## gas-phase reaction Ni(dmap)2 + H2 → NiH(dmap) + Hdmap, dmap: 1-dimethylamino-2-propoxo
transition-state theory on CCSD(T)//PBE0-D3(BJ) results
remark: not checked against measurements; the saddle lies below the separated products; a ground state's spin is unsure; the products need a change of spin; oxidative addition wasn't searched
log10 of the rate per molecule in s⁻¹ at a co-reactant partial pressure of 100 Pa and 200 °C: -14.1
log10 of the rate per molecule in s⁻¹ at a co-reactant partial pressure of 100 Pa and 300 °C: -10.9
log10 of the rate per molecule in s⁻¹ at a co-reactant partial pressure of 100 Pa and 400 °C: -8.7

## the gas-phase reaction SiH4 + NH3 → SiH3(NH2) + H2
transition-state theory on CCSD(T)//PBE0-D3(BJ) results
remark: not checked against measurements; the barrier from the reactants' complex may be much higher
log10 of the rate per molecule in s⁻¹ at a co-reactant partial pressure of 100 Pa and 200 °C: -16.6
log10 of the rate per molecule in s⁻¹ at a co-reactant partial pressure of 100 Pa and 300 °C: -13.0
log10 of the rate per molecule in s⁻¹ at a co-reactant partial pressure of 100 Pa and 400 °C: -10.5

## gas-phase reaction InEt2(hmds) + H2O → InEt2(OH) + SiMe3(NHSiMe3), hmds: bis(trimethylsilyl)amido
transition-state theory on PBE0-D3(BJ) results
remark: not checked against measurements; the saddle lies below the separated products; the reactants first form a complex; the barrier from the reactants' complex may be much higher
log10 of the rate per molecule in s⁻¹ at a co-reactant partial pressure of 100 Pa and 200 °C: 4.5
log10 of the rate per molecule in s⁻¹ at a co-reactant partial pressure of 100 Pa and 300 °C: 4.1
log10 of the rate per molecule in s⁻¹ at a co-reactant partial pressure of 100 Pa and 400 °C: 3.8

## gas-phase reaction POCl3 + HF → POFCl2 + HCl
transition-state theory on ωB97M(2)//PBE0-D3(BJ) results
remark: not checked against measurements; the barrier from the reactants' complex may be much higher
log10 of the rate per molecule in s⁻¹ at a co-reactant partial pressure of 100 Pa and 200 °C: -19.3
log10 of the rate per molecule in s⁻¹ at a co-reactant partial pressure of 100 Pa and 300 °C: -15.3
log10 of the rate per molecule in s⁻¹ at a co-reactant partial pressure of 100 Pa and 400 °C: -12.6

## gas-phase reaction Ta(NtBu)(NEt2)3 + NH3 → Ta(NtBu)(NH2)(NEt2)2 + HNEt2
transition-state theory on ωB97M-V//PBE0-D3(BJ) results
remark: not checked against measurements; the barrier from the reactants' complex may be much higher
log10 of the rate per molecule in s⁻¹ at a co-reactant partial pressure of 100 Pa and 200 °C: -2.8
log10 of the rate per molecule in s⁻¹ at a co-reactant partial pressure of 100 Pa and 300 °C: -2.0
log10 of the rate per molecule in s⁻¹ at a co-reactant partial pressure of 100 Pa and 400 °C: -1.4

## gas-phase reaction Rh(dmap)3 + NH3 → Rh(NH2)(dmap)2 + Hdmap, dmap: 1-dimethylamino-2-propoxo
transition-state theory on PBE0-D3(BJ) results
remark: not checked against measurements; the saddle lies below the separated products; the reactants first form a complex; the barrier from the reactants' complex may be much higher
log10 of the rate per molecule in s⁻¹ at a co-reactant partial pressure of 100 Pa and 200 °C: 4.2
log10 of the rate per molecule in s⁻¹ at a co-reactant partial pressure of 100 Pa and 300 °C: 3.9
log10 of the rate per molecule in s⁻¹ at a co-reactant partial pressure of 100 Pa and 400 °C: 3.7

## gas-phase reaction Y(OEt)3 + NH3 → Y(NH2)(OEt)2 + EtOH
transition-state theory on ωB97M-V//PBE0-D3(BJ) results
remark: not checked against measurements; the saddle lies below the separated products; the reactants first form a complex; the barrier from the reactants' complex may be much higher
log10 of the rate per molecule in s⁻¹ at a co-reactant partial pressure of 100 Pa and 200 °C: -0.8
log10 of the rate per molecule in s⁻¹ at a co-reactant partial pressure of 100 Pa and 300 °C: 0.8
log10 of the rate per molecule in s⁻¹ at a co-reactant partial pressure of 100 Pa and 400 °C: 1.9

## gas-phase reaction Sn(OiPr)4 + NH3 → Sn(NH2)(OiPr)3 + iPrOH
transition-state theory on r2SCAN-D4//PBE0-D3(BJ) results
remark: not checked against measurements; the saddle lies below the separated products; the barrier from the reactants' complex may be much higher
log10 of the rate per molecule in s⁻¹ at a co-reactant partial pressure of 100 Pa and 200 °C: 1.9
log10 of the rate per molecule in s⁻¹ at a co-reactant partial pressure of 100 Pa and 300 °C: 2.1
log10 of the rate per molecule in s⁻¹ at a co-reactant partial pressure of 100 Pa and 400 °C: 2.2

## gas-phase reaction Te(NEt2)2 + H2O → Te(NEt2)(OH) + HNEt2
transition-state theory on CCSD(T)//PBE0-D3(BJ) results
remark: not checked against measurements; the barrier from the reactants' complex may be much higher
log10 of the rate per molecule in s⁻¹ at a co-reactant partial pressure of 100 Pa and 200 °C: -2.3
log10 of the rate per molecule in s⁻¹ at a co-reactant partial pressure of 100 Pa and 300 °C: -1.5
log10 of the rate per molecule in s⁻¹ at a co-reactant partial pressure of 100 Pa and 400 °C: -1.0

## gas-phase reaction Al(OEt)3 + NH3 → Al(NH2)(OEt)2 + EtOH
transition-state theory on ωB97M(2)//PBE0-D3(BJ) results
remark: not checked against measurements; the saddle lies below the separated products; the reactants first form a complex; the barrier from the reactants' complex may be much higher
log10 of the rate per molecule in s⁻¹ at a co-reactant partial pressure of 100 Pa and 200 °C: 3.9
log10 of the rate per molecule in s⁻¹ at a co-reactant partial pressure of 100 Pa and 300 °C: 4.6
log10 of the rate per molecule in s⁻¹ at a co-reactant partial pressure of 100 Pa and 400 °C: 4.2

## gas-phase reaction Ni(dmap)2 + NH3 → Ni(NH2)(dmap) + Hdmap, dmap: 1-dimethylamino-2-propoxo
transition-state theory on CCSD(T)//ωB97M-V results
remark: not checked against measurements; the saddle lies below the separated products; a ground state's spin is unsure; the products need a change of spin; the barrier from the reactants' complex may be much higher
log10 of the rate per molecule in s⁻¹ at a co-reactant partial pressure of 100 Pa and 200 °C: -8.4
log10 of the rate per molecule in s⁻¹ at a co-reactant partial pressure of 100 Pa and 300 °C: -6.5
log10 of the rate per molecule in s⁻¹ at a co-reactant partial pressure of 100 Pa and 400 °C: -5.1

## the gas-phase reaction Sn(OiPr)4 + HF → SnF(OiPr)3 + iPrOH
transition-state theory on r2SCAN-D4//PBE0-D3(BJ) results
remark: not checked against measurements; the saddle lies below the separated products; the reactants first form a complex; the barrier from the reactants' complex may be much higher; at the collision or kT/h limit
log10 of the rate per molecule in s⁻¹ at a co-reactant partial pressure of 100 Pa and 200 °C: 6.9
log10 of the rate per molecule in s⁻¹ at a co-reactant partial pressure of 100 Pa and 300 °C: 6.9

## gas-phase reaction In(OMe)3 + H2O → In(OH)(OMe)2 + MeOH
transition-state theory on CCSD(T)//PBE0-D3(BJ) results
remark: not checked against measurements; the saddle lies below the separated products; the reactants first form a complex; the barrier from the reactants' complex may be much higher
log10 of the rate per molecule in s⁻¹ at a co-reactant partial pressure of 100 Pa and 400 °C: 6.4

## gas-phase reaction Rh(iPr-amd)(CO)2 + NH3 → Rh(NH2)(CO)2 + HiPr-amd, iPr-amd: N,N'-diisopropylacetamidinato
transition-state theory on r2SCAN-D4//PBE0-D3(BJ) results
remark: not checked against measurements; the saddle lies below the separated products; the barrier from the reactants' complex may be much higher
log10 of the rate per molecule in s⁻¹ at a co-reactant partial pressure of 100 Pa and 200 °C: -5.5
log10 of the rate per molecule in s⁻¹ at a co-reactant partial pressure of 100 Pa and 300 °C: -2.9
log10 of the rate per molecule in s⁻¹ at a co-reactant partial pressure of 100 Pa and 400 °C: -1.0

## gas-phase reaction In(dmap)3 + H2O → In(OH)(dmap)2 + Hdmap, dmap: 1-dimethylamino-2-propoxo
transition-state theory on ωB97M(2)//PBE0-D3(BJ) results
remark: not checked against measurements; the saddle lies below the separated products; the reactants first form a complex; the barrier from the reactants' complex may be much higher
log10 of the rate per molecule in s⁻¹ at a co-reactant partial pressure of 100 Pa and 200 °C: 2.7
log10 of the rate per molecule in s⁻¹ at a co-reactant partial pressure of 100 Pa and 300 °C: 2.6
log10 of the rate per molecule in s⁻¹ at a co-reactant partial pressure of 100 Pa and 400 °C: 2.5

## gas-phase reaction W(NEtMe)6 + NH3 → W(NH2)(NEtMe)5 + HNEtMe
transition-state theory on PBE0-D3(BJ) results
remark: not checked against measurements; the barrier from the reactants' complex may be much higher
log10 of the rate per molecule in s⁻¹ at a co-reactant partial pressure of 100 Pa and 200 °C: -27.7
log10 of the rate per molecule in s⁻¹ at a co-reactant partial pressure of 100 Pa and 300 °C: -22.7
log10 of the rate per molecule in s⁻¹ at a co-reactant partial pressure of 100 Pa and 400 °C: -19.1